Calculated properties

1. (101) surface of α-cristobalite SiO2 with 4.9 Q³ silanols/nm², band of the symmetric C-H stretch of CH3 bonded to C (2 modes per cell) at the reacting site after the step O-HfCl3* + iPrOH → O-HfCl2(OiPr)* + HCl (earlier: HfCl4 binds at O-H and loses Cl as HCl), 1.6 nm² cell: PBEsol (remark: not checked against measurements; another conformer than in r2SCAN+rVV10; the product may have lower forms; rough, from few k-points) IR intensity per cell summed over both in-plane directions 21 km/mol